Formula & Space group & Functional & Remark & Result \\
\hline
Ni2(PO4)F & P21/c & r²SCAN & - & largest atomic magnetic moment 1.67 μ_B; spontaneous magnetization 0.00 T; energy advantage of parallel spin alignment over the best alternative arrangement -14 meV per magnetic atom \\
orthorhombic CrUC$_{2}$ & Pnma, orthorhombic & r²SCAN & - & largest atomic magnetic moment 1.49 μ_B; spontaneous magnetization 0.00 T; magnitude of the spin polarization at the Fermi level 0.00 %; energy advantage of parallel spin alignment over the best alternative arrangement -56 meV per magnetic atom \\
Y6Cu11O24 & P-1 & r2SCAN+U & the magnetic order is undecided & largest atomic magnetic moment 0.63 μ_B; spontaneous magnetization 0.03 T; energy advantage of parallel spin alignment over the best alternative arrangement -1 meV per magnetic atom \\
trigonal SnBe$_{6}$Mn$_{2}$As$_{6}$ & P$\bar{3}$1m, trigonal & r²SCAN & - & largest atomic magnetic moment 4.40 μ_B; spontaneous magnetization 0.00 T; energy advantage of parallel spin alignment over the best alternative arrangement -33 meV per magnetic atom \\
monoclinic VNiO$_{2}$ & P2$_{1}$/m, monoclinic & r²SCAN & - & largest atomic magnetic moment 1.45 μ_B; spontaneous magnetization 0.27 T; magnitude of the spin polarization at the Fermi level 100 %; energy advantage of parallel spin alignment over the best alternative arrangement -37 meV per magnetic atom \\
tetragonal manganese silicon nitride & P4$_{1}$2$_{1}$2, tetragonal & r²SCAN & - & largest atomic magnetic moment 3.88 μ_B; spontaneous magnetization 0.00 T; energy advantage of parallel spin alignment over the best alternative arrangement -231 meV per magnetic atom \\
tetragonal iron aluminate & I4$_{1}$/amd, tetragonal & r2SCAN+U & - & largest atomic magnetic moment 3.32 μ_B; spontaneous magnetization 0.00 T; energy advantage of parallel spin alignment over the best alternative arrangement -15 meV per magnetic atom \\
tetragonal CrMn$_{2}$O$_{6}$ & P4$_{2}$/mnm, tetragonal & r2SCAN+U & - & largest atomic magnetic moment 2.56 μ_B; spontaneous magnetization 0.00 T; energy advantage of parallel spin alignment over the best alternative arrangement -16 meV per magnetic atom \\
tetragonal Nb$_{2}$CrO$_{6}$ & P4$_{2}$/mnm, tetragonal & r²SCAN & - & largest atomic magnetic moment 2.42 μ_B; spontaneous magnetization 0.00 T; energy advantage of parallel spin alignment over the best alternative arrangement -7 meV per magnetic atom \\
tetragonal NiBa$_{4}$O$_{5}$ & P4/nmm, tetragonal & r²SCAN & - & largest atomic magnetic moment 1.52 μ_B; spontaneous magnetization 0.00 T; energy advantage of parallel spin alignment over the best alternative arrangement -24 meV per magnetic atom \\
hexagonal Al$_{3}$FeN$_{4}$ & P6$_{3}$mc, hexagonal & r²SCAN & - & largest atomic magnetic moment 3.60 μ_B; spontaneous magnetization 0.00 T; energy advantage of parallel spin alignment over the best alternative arrangement -41 meV per magnetic atom \\
monoclinic copper titanate & Cm, monoclinic & r2SCAN+U & - & largest atomic magnetic moment 0.69 μ_B; spontaneous magnetization 0.00 T; energy advantage of parallel spin alignment over the best alternative arrangement -1 meV per magnetic atom \\
MgMn(CN2)2 & R-3m & r²SCAN & - & largest atomic magnetic moment 4.18 μ_B; spontaneous magnetization 0.00 T; energy advantage of parallel spin alignment over the best alternative arrangement -25 meV per magnetic atom \\
monoclinic W$_{15}$O$_{37}$N$_{3}$ & C2/m, monoclinic & r²SCAN & the magnetic order is undecided & largest atomic magnetic moment 0.18 μ_B; spontaneous magnetization 0.03 T; magnitude of the spin polarization at the Fermi level 22 %; energy advantage of parallel spin alignment over the best alternative arrangement 0.0 meV per magnetic atom \\
rhombohedral Al$_{2}$Fe$_{5}$Mo & R$\bar{3}$m, rhombohedral & revTPSS & the magnetic order is undecided & largest atomic magnetic moment 2.64 μ_B; spontaneous magnetization 0.50 T; magnitude of the spin polarization at the Fermi level 87 %; energy advantage of parallel spin alignment over the best alternative arrangement 3 meV per magnetic atom \\
trigonal AlLa$_{2}$I$_{3}$ & P$\bar{3}$m1, trigonal & GGA-PBEsol & the magnetic order is undecided & largest atomic magnetic moment 0.36 μ_B; spontaneous magnetization 0.05 T; magnitude of the spin polarization at the Fermi level 13 %; energy advantage of parallel spin alignment over the best alternative arrangement 0.0 meV per magnetic atom \\